DFT results

When PuIn₂ (space group Fd3̄m, No. 227) is calculated with PBEsol+SOC, the net spin moment is 1.83 μB/atom. When ordered Hf₀.₅Zr₀.₅CoPtZn (space group P4̄m2, No. 115) (on the lattice of HfZrCo2Ni2Zn2) is calculated with HISS, the net spin moment is 0.25 μB/atom. When Ni₂Co₃Ru₅ (space group Amm2, No. 38) (Amm2 order with 30% unlike pairs) is calculated with r2SCAN, the net spin moment is 0.74 μB/atom. We ran r2SCAN on CrNi₃ (space group P6₃/mmc, No. 194) (remark: not the ground state) and found that its net spin moment is 0.53 μB/atom.